Computed values

(101)-oriented α-cristobalite SiO2 with a single-silanol surface concentration of 4.9 × 10¹⁴ cm⁻², C atom (in a molecule with no bond to the surface; bonded to 3 H and N; one of 4 alike) of intact adsorbed Hf(NEtMe)4, coverage 0.61 per nm² by r2SCAN ΔSCF on r2SCAN+rVV10 geometries (remark: not checked against measurements; at best metastable, as a reacted form is lower) → change in C 1s binding energy from its value for C bonded to 3 H and one N in tetrakis(ethylmethylamido)hafnium(IV) vapour 0.06 eV, ΔBE_initial-state(C 1s) vs. C bonded to 3 H and N in Hf(NEtMe)4(g) 0.41 eV, C 1s core-level shift (final-state part only) vs. C bonded to 3 H and N in gas-phase tetrakis(ethylmethylamino)hafnium -0.35 eV